Calculations on Ag in place of one Si atom 5.1 Å below the Si-terminated PtSi(011) surface (axes b < a < c) with BEEF-vdW on rescaled rev-vdW-DF2 geometries (remark: the same calculation in rev-vdW-DF2 missed its lab check on pure metals) yield an E_f(Ag_Si) with respect to solid Ag and Si of 1.17 eV.

Calculations on As substituting for one Si atom at a depth of 0.4 Å in Si-terminated NbSi2(10-12) with RPBE on rescaled rev-vdW-DF2 geometries (remark: the same calculation in rev-vdW-DF2 missed its lab check on pure metals) yield an E_form(As_Si) with respect to AsH3(g) − 3/2 H2(g) and solid Si of -1.19 eV and a segregation energy relative to the equivalent site 4.1 Å below the surface (negative if this site is favored) of -1.18 eV.

With BEEF-vdW on rescaled rev-vdW-DF2 geometries, we obtain for In_Ni in NiSi(111) (Ni/Si-terminated, site depth 0.5 Å) (axes b < a < c) (remark: the same calculation in rev-vdW-DF2 missed its lab check on pure metals; a host atom moved far off its site) a substitution energy of In for Ni (In referenced to gas-phase InH3 minus 3/2 H2, Ni to ferromagnetic bulk Ni) of -1.40 eV.

Calculations on Zn occupying a single Ru vacancy in CsCl-type RuSi, 4.2 Å below the mixed Ru–Si termination of the (110) surface with BEEF-vdW on rescaled rev-vdW-DF2 geometries (remark: the same calculation in rev-vdW-DF2 missed its lab check on pure metals) yield an E_f(Zn_Ru) with respect to solid Zn and Ru of 2.88 eV.

Calculations on the MnP-type RhSi(011) slab with one C-for-Si substitution 2.6 Å from its Si-terminated surface (axes b < a < c) with r²SCAN+rVV10 on rescaled rev-vdW-DF2 geometries (remark: the same calculation in rev-vdW-DF2 missed its lab check on pure metals) yield a substitution energy E_subst with CH4 gas minus 2 H2 as the C source and solid Si as the Si sink of 4.90 eV and a segregation energy relative to the equivalent site 4.2 Å below the surface (negative if this site is favored) of -0.38 eV.

Calculations on Mg in place of one Ir atom 4.4 Å below the Ir(111) surface with rev-vdW-DF2 (remark: this method missed its lab check on pure metals) yield an E_f(Mg_Ir) with respect to solid Mg and Ir of -0.49 eV.

With BEEF-vdW on rescaled rev-vdW-DF2 geometries, we obtain for one antimony atom incorporated on the molybdenum sublattice of Mo3Si at 2.4 Å below the silicon-terminated (110) face (remark: the same calculation in rev-vdW-DF2 missed its lab check on pure metals; metastable, as a structure with a displaced host atom lies over 1 eV lower) an E_form(Sb_Mo) with respect to SbH3(g) − 3/2 H2(g) and solid Mo of 1.79 eV and a segregation energy relative to the equivalent site 4.1 Å below the surface (negative if this site is favored) of 0.13 eV.

Calculations on the δ-Ni2Si(100) slab in which one Si atom 3.5 Å below the Ni-terminated surface is replaced by B (axes b < a < c) with r²SCAN+rVV10 on rescaled rev-vdW-DF2 geometries (remark: the same calculation in rev-vdW-DF2 missed its lab check on pure metals; the clean slab may be magnetic) yield an E_form(B_Si) with respect to BH3(g) − 3/2 H2(g) and solid Si of 0.25 eV.

Calculations on one tungsten atom incorporated on the cobalt sublattice of CoAl at 2.1 Å below the Al/Co-terminated (110) face with rev-vdW-DF2 (remark: this method missed its lab check on pure metals) yield a ΔE for host + W(s) → host with W replacing one Co + Co(s, ferromagnetic) of 2.00 eV and a segregation energy relative to the equivalent site 4.1 Å below the surface (negative if this site is favored) of -1.05 eV.

Calculations on one germanium atom incorporated on the rhodium sublattice of RhAl at 4.3 Å below the Al/Rh-terminated (110) face with BEEF-vdW on rescaled rev-vdW-DF2 geometries (remark: the same calculation in rev-vdW-DF2 missed its lab check on pure metals) yield an E_f(Ge_Rh) with respect to solid Ge and Rh of 3.69 eV.

Calculations on P in place of one Ru atom 3.0 Å below the Ru(10-10) surface with RPBE on rescaled rev-vdW-DF2 geometries (remark: the same calculation in rev-vdW-DF2 missed its lab check on pure metals) yield an E_form(P_Ru) with respect to PH3(g) − 3/2 H2(g) and solid Ru of 0.93 eV and a segregation energy relative to the equivalent site 4.6 Å below the surface (negative if this site is favored) of 0.18 eV.

With r²SCAN+rVV10 on rescaled rev-vdW-DF2 geometries, we obtain for Br in place of one Ta atom 2.2 Å below the Ta(110) surface (remark: the same calculation in rev-vdW-DF2 missed its lab check on pure metals) a ΔE for host + HBr(g) → host with Br replacing one Ta + ½ H2(g) + Ta(s) of 2.81 eV and a segregation energy relative to the equivalent site 4.6 Å below the surface (negative if this site is favored) of 0.39 eV.

With RPBE on rescaled rev-vdW-DF2 geometries, we obtain for the Ge_W defect 3.1 Å beneath the Si-terminated surface of tetragonal WSi2(112) (remark: the same calculation in rev-vdW-DF2 missed its lab check on pure metals; metastable, as a structure with a displaced host atom lies lower) an E_f(Ge_W) with respect to solid Ge and W of 3.31 eV and a segregation energy relative to the equivalent site 5.1 Å below the surface (negative if this site is favored) of -0.63 eV.

With rev-vdW-DF2, we obtain for one carbon atom incorporated on the nickel sublattice of NiAl at 2.1 Å below the Al/Ni-terminated (110) face (C relaxes off the site) (remark: this method missed its lab check on pure metals; metastable, as the impurity lies over 1 eV lower away from the site) a substitutional formation energy (C from CH4(g) − 2 H2(g), Ni to ferromagnetic solid Ni) of 4.40 eV and a segregation energy relative to the equivalent site 4.2 Å below the surface (negative if this site is favored) of -0.08 eV.

With r²SCAN+rVV10 on rescaled rev-vdW-DF2 geometries, we obtain for S_Si in MoSi2(112) (tetragonal phase, Si termination, depth 4.4 Å) (remark: the same calculation in rev-vdW-DF2 missed its lab check on pure metals) a substitution energy ΔE_sub (S reservoir: H2S gas minus H2, Si reservoir: solid Si) of 1.08 eV.

With rev-vdW-DF2, we obtain for Ti in place of one Al atom 4.0 Å below the Al-terminated Al3Ti(110) surface (remark: this method missed its lab check on pure metals) an E_f(Ti_Al) with respect to solid Ti and Al of 0.29 eV.